First-principles data

We ran DFT (PBEsol) on ScAlIn2O6 [Cm] and found that its ΔE_f is -2.39 eV/atom.